Calculated properties

Formula & Space group & Case & Method & Remark & Result \\
\hline
non-crystalline In-Zn oxide of metal composition In:Zn = 1:1 & - & O atom (bonded to 1 In and 3 Zn at 1.94 to 2.23 Å), defect-free, quenched sample 4 & r2SCAN & such values missed their lab check; a learned potential made the glass; the sign means little, as η is near 1 & nuclear quadrupole coupling constant C_Q of ¹⁷O 1.99 MHz; EFG asymmetry parameter η 0.95 \\
AlN:Mg,Ti (4.17 and 4.17 cat%, respectively), layered hexagonal structure with the layers fixed flat & - & stress-free, one quasi-random Al44Mg2Ti2N48 cell & HSE06 on r²SCAN+rVV10 geometries & not checked against measurements & total energy relative to the wurtzite structure 175.7 meV per formula unit \\
polar orthorhombic (Pca21) ZrO2 & - & (111) film at +2% biaxial strain, uniform polarization reversal with oxygen crossing the cation planes, through Pbcm & PBEsol & not checked against measurements & switching barrier E$_{b}$ 153.0 meV per formula unit; spontaneous polarisation along c, taken as half the switched charge 70.2 μC/cm² \\
hexagonal titanium boride (TiB$_{2}$) & P6/mmm & neutral vacant titanium site ($\mathrm{Va_{Ti}}$), rich limits set by the pure elements or spontaneous vacancies, ignoring other compounds & PBEsol on r²SCAN geometries & not checked against measurements; may not be converged with the cell's size & formation energy in the Ti-rich limit 5.60 eV; formation energy in the B-rich limit 2.21 eV \\